DFT results

1. AlB4N5 (space group I-4m2): DFT (LDA) (remark: doubtful) hole effective mass (harmonic mean over directions) 0.970 m0